First-principles data

With HSE06 trap levels in a multiphonon trap-assisted tunnelling and Tsu-Esaki device model, we obtain for threefold F in HfO2, 3 nm on 1.45 nm of SiO2 with a dipole of −0.14 V a log10 of the gate leakage in A/cm² of -4.13.